Simulation summary

[DFT-PBEsol] MgTaNbO6 (space group P-421m): calculated minimum direct band gap = 2.483 eV
[DFT-r2SCAN] monoclinic Hg3Zn2SeTe4 (space group Cm): E_f = -0.35 eV atom⁻¹
[PW91] trigonal Ga2AlN3 (space group P3m1), neutral vacancy on the Al sublattice, vs. pure elements, 24 atoms/cell (remark: doubtful: it includes the strain energy of another functional's geometry): energy of formation = 8.51 eV
[DFT-PBE] TiGeSi (space group Fdd2), (100) surface, 6.1 Å film: E_vac − E_F = 4.00 eV
[HSE06@PBE] rhombohedral GeSi3 (space group R3m), (11-20) slab, slab thickness 5.8 Å, H-passivated: ionization energy = 5.16 eV
[DFT-r2SCAN] Sr3LaSi8 (space group R32), Ge substituting for Si (site 1 of 2), 1 in 16: substitution energy = -0.09 eV
[DFT (LDA)] purple plague (AuAl2) (space group Fm-3m), (110) surface, 10.7 Å film (remark: doubtful: it includes the strain energy of another functional's geometry): surface energy per unit area = 1.40 J/m2
[PW91] rhombohedral ScGa2AlO6 (space group R3): E_f = -2.60 eV atom⁻¹
[PBE+D3(BJ)] hexagonal TiMoS4 (space group P-6m2), As-on-S substitution (next to 3 Mo), 1-in-16 replacement: substitution energy = 1.83 eV
[DFT-PBEsol] tetragonal AuInGe2N4 (space group I-4), Zn-on-In substitution, 1-in-4 replacement (remark: doubtful): electronic DOS in a window of about ±0.4 eV centered on the Fermi energy = 0.149 states/eV per atom
[PET-OMat-S (machine-learned potential)] Ga2AlAs3 (space group Imm2), (100) surface, 8.1 Å film: surface energy per unit area = 0.61 J/m2
[DFT-PBE] orthorhombic Ta2Nb3N5 (space group Amm2): lattice parameter a = 2.889 Å, b = 14.79 Å, unit-cell edge length c = 5.121 Å, D_calc = 10.79 g/cm^3, mean NN distance = 2.227 Å, separation of the closest pair of atoms = 2.219 Å